{"compound": "Al3 Cu2 Ru1", "space_group": "P4/mmm", "method": "r2SCAN", "length of lattice vector a [Å]": 3.011, "cell parameter along the c axis [Å]": 8.660, "calculated density [g/cm^3]": 6.537, "mean nearest-neighbour (NN) spacing [Å]": 2.557, "shortest interatomic distance [Å]": 2.539}
{"compound": "Si8 Ta6 Ti1 Zr3", "space_group": "P1", "method": "PBEsol", "formation enthalpy [eV atom⁻¹]": -0.84}
{"compound": "Al1 Ca1 Si1 Zn2", "space_group": "I4̄m2", "system": "neutral Zn-on-Al antisite defect, cell size N_atoms = 25", "method": "r2SCAN", "mean radial displacement of the defect's first coordination shell (positive outward) [Å]": -0.012, "maximum change in position of a host atom [Å]": 0.025}
{"compound": "(100) Hf1 O4 W1 surface", "space_group": "Cmmm", "system": "13.5 Å thick film", "method": "SevenNet-0 (machine-learned potential)", "surface formation energy [J/m^2]": 1.09}
{"compound": "Bi1 In2 O8 Ru1", "space_group": "Cmmm", "method": "HISS", "remark": "doubtful: a missing or small moment may come from starting with too little spin, or none", "maximum local spin moment [μ_B]": 0.719}
{"compound": "Fe3 Hf2 Sn1", "space_group": "P6₃/mmc", "method": "PBEsol", "D(E) averaged from about 0.4 eV below to about 0.4 eV above EF [states/eV per atom]": 0.675, "spin polarization near the Fermi level [%]": -9.51, "maximum local spin moment [μ_B]": 1.644}
{"compound": "La1 O3 Y1", "space_group": "P6/mmm", "method": "SCAN+rVV10", "computed maximum bandgap in the neighbourhood of the Fermi energy [eV]": 2.137, "computed E_LUMO − E_HOMO [eV]": 2.137}
{"compound": "(010) Co4 Ni1 Pt3 surface", "space_group": "Immm", "system": "9.3 Å thick film", "method": "r2SCAN", "surface formation energy [J/m^2]": 2.28}
{"compound": "Ag7Sn", "space_group": "Fm-3m", "system": "neutral Ag interstitial, 32-atom cell, Sn-rich", "method": "r2SCAN", "defect formation energy [eV]": 2.91}
{"compound": "Ga1 Ge3 Pd4 Y2", "space_group": "C222", "system": "As-on-Ge substitution (4-fold site), on 1 of 9 sublattice sites", "method": "BEEF-vdW", "remark": "doubtful: it includes the strain energy of another functional's geometry", "substitution energy E_sub [eV]": 0.07}
{"compound": "RuCuAl3", "space_group": "I4mm", "system": "neutral O interstitial, 25-atom cell, from the pure elements", "method": "MACE-MPA-0 (machine-learned potential)", "defect formation energy [eV]": -2.46}
{"compound": "Bi1 Cu2 In1 Se4", "space_group": "I4̄2m", "system": "neutral Se-on-Bi antisite defect, pure-element reservoirs, 32-atom supercell", "method": "r2SCAN+SOC", "remark": "doubtful: it includes the strain energy of another functional's geometry", "defect formation energy [eV]": 1.47}
{"compound": "PdZn2F6", "space_group": "P-31m", "method": "PBEsol", "remark": "doubtful: a missing or small moment may come from starting with too little spin, or none", "D(E) averaged from about 0.4 eV below to about 0.4 eV above EF [states/eV per atom]": 0.560}
{"compound": "Al3 Co1", "space_group": "P4₂/mnm", "method": "PBEsol", "B0 [GPa]": 118}
{"compound": "Co4 Cu1 Se8", "space_group": "F4̄3m", "method": "MACE-MPA-0 (machine-learned potential)", "min. optical phonon freq. at Γ (imag. as negative) [1/cm]": 90.86}
{"compound": "Ga2 In3 P1 Sb4", "space_group": "Imm2", "method": "PBEsol", "B0 [GPa]": 50}